HSE06 on r2SCAN geometries predicts that an O atom (bonded to 1 In and 2 Ga; 2.70 Å from the defect) at interstitial H (charge -1; as a hydroxyl; nearest metals Ga at 2.3 Å, Zn at 2.5 Å, Zn at 2.6 Å, In at 3.0 Å and Zn at 3.1 Å) in melt-quenched amorphous InGaZnO₄ (quench rate 3 K/ps) (remark: such values missed their lab check; a learned potential made the glass; it may ionize in a larger cell; metals trap two of the electrons, and in HSE06 such forms are almost never as stable as charge +1) has a ¹⁷O NMR quadrupolar coupling parameter C_Q of 6.13 MHz.